Simulation summary

crystal & space group & system & functional & result \\
\hline
rhombohedral chromium tribromide & - & sheet, 2 layers & DFT-r2SCAN & magnetic moment 0.75 Bohr magnetons per atom \\
AlInN2 & P-4m2, tetragonal & - & DFT-PBEsol & elastic Debye temperature θD 536.1 K \\